Calculated properties

Calculations on Cs2NaTaTe4 [I-42m, #121] with TM yield a volume of 39.8 Å^3/atom.
Calculations on Ag6Ga [C2/m] with HSE06 yield a volume of 17.5 Å^3/atom.
With r²SCAN, we obtain for BrCs2F5KMo [I4mm, #107] a volume of 23.7 Å^3/atom.
Calculations on CuGaY2 [Fm-3m, #225] with r²SCAN yield a volume of 22.0 Å^3/atom.
With r2SCAN+SOC, we obtain for C2InSnV4 [P-6m2, #187] a volume of 13.3 Å^3/atom.
Calculations on CrNbO6Sr2 [C2/m, #12] (at 2 GPa) with r²SCAN (remark: not the ground state) yield a volume of 12.1 Å^3/atom.
With r2SCAN+SOC, we obtain for C2Sc3 [P-3m1, #164] a volume of 16.7 Å^3/atom.
With MACE-MPA-0 (machine-learned potential), we obtain for LiNbO3-type zinc metagermanate [R3c, #161] a volume of 9.9 Å^3/atom.